Computed values

[DFT (r2SCAN)] orthorhombic titanium disilicide (Cmcm, No. 63), C49 structure, axes a < c < b, in tension along [001], other stresses relaxed: d(Si–Si) (most elongated Si–Si bond, tensile strain ε = 12.5%) = 2.634 Å